Calculated properties

An O atom (bonded to 1 In, 1 Ga and 2 Zn; 3.21 Å from the defect) at interstitial H (charge +1; as a hydroxyl; nearest metals Ga at 2.4 Å, Zn at 2.5 Å, Zn at 2.7 Å, Zn at 2.8 Å and Ga at 3.0 Å) in amorphous InGaZnO4 was studied in r²SCAN (remark: such values missed their lab check; a learned potential made the glass), where its quadrupole coupling C_Q of ¹⁷O equals -3.18 MHz and its field-gradient asymmetry η equals 0.39.